First-principles data

DD-PBE0 on HSE06 geometries run on m-HfO2, tungsten-tin pair (WHf–SnHf), charge +1, spin 1/2, about C1 symmetry, nucleus: Hf with 7 O at 2.03 to 2.23 Å, 3.43 Å from the atom with the most spin finished: net spin on the atom (in its Voronoi cell) = 0.006 electrons
r2SCAN on HSE06 geometries run on 4H-SiC (space group P63mc, #186), gallium-boron pair (GaSi–BC), 4H polytype, charge -1, spin 1/2, on the hexagonal site of Si and the quasi-cubic site of C, about Cs symmetry, nucleus: C with 4 Si at 1.87 to 1.90 Å, 2.99 Å from the atom with the most spin, mean of 2 alike finished: net spin on the atom (in its Voronoi cell) = 0.053 electrons